NaRbNbSe₂ [P3m1]
functional: PET-OMat-S (machine-learned potential)
remark: without LO-TO splitting
maximum zone-center phonon frequency (no LO-TO splitting): 242 cm⁻¹

InBNP [P3m1]
functional: MACE-MPA-0 (machine-learned potential)
remark: without LO-TO splitting
maximum zone-center phonon frequency (no LO-TO splitting): 549 cm⁻¹